DFT results

When the conversion of SiH3N(C(CH3)(NCH(CH3)2))(CH(CH3)2) adsorbed on Co(0001) into surface-bound SiH2N(C(CH3)(NCH(CH3)2))(CH(CH3)2) and one hydrogen adatom is calculated with harmonic transition-state theory on r2SCAN+rVV10//rev-vdW-DF2 (remark: the same calculation in rev-vdW-DF2 missed its lab check on barriers; a lower, chelated state may have been missed; the path may rise further; it probably has a faster way to split; only an estimate, as no saddle converged; further bonds break past the saddle), the log10 k_fwd (s⁻¹) at 200 °C is 10.8, the log10 k_fwd (s⁻¹) at 300 °C is 10.9 and the log10 k_fwd (s⁻¹) at 400 °C is 11.0.
When the bond-breaking step HCHO* → HCO* + hydrogen adatom on molybdenum (110) with a preadsorbed (CH3)3CN density of 2.9 nm⁻² (1.75 nm² of surface per periodic cell) is calculated with harmonic transition-state theory on rev-vdW-DF2 (remark: this method missed its lab check on clean surfaces' barriers), the log10 k_fwd (s⁻¹) at 200 °C is 10.5, the log10 k_fwd (s⁻¹) at 300 °C is 11.0, the log10 k_fwd (s⁻¹) at 400 °C is 11.4 and the log₁₀(k_−1/s⁻¹), reverse step, per site with θ = 1 for each reacting adsorbate, T = 300 °C is 6.4.
When the reaction AlH(CH3)Cl* → AlHCl* + CH3* on Al/Cu-terminated θ-CuAl2(101) is calculated with harmonic transition-state theory on optB88-vdW//rev-vdW-DF2 (remark: the same calculation in rev-vdW-DF2 missed its lab check on barriers), the log10 k_fwd (s⁻¹) at 200 °C is 6.6, the log10 k_fwd (s⁻¹) at 300 °C is 7.7, the log10 k_fwd (s⁻¹) at 400 °C is 8.4, the log₁₀(k_−1/s⁻¹), reverse step, per site with θ = 1 for each reacting adsorbate, T = 300 °C is 8.6 and the log10 of the reaction probability per gas-surface collision at 300 °C is 0.0.
When transfer of the cyclo-CCHCHCHCHCH ligand from the Ru adatom of Ru(cyclo-CCHCHCHCHCH)* to the Ru(10-11) surface is calculated with harmonic transition-state theory on rev-vdW-DF2 (remark: this method missed its lab check on barriers; an adsorbate's ring lies on the surface, and has nearly left its metal), the log10 k_fwd (s⁻¹) at 200 °C is 8.5, the log10 k_fwd (s⁻¹) at 300 °C is 9.4 and the log10 k_fwd (s⁻¹) at 400 °C is 9.9.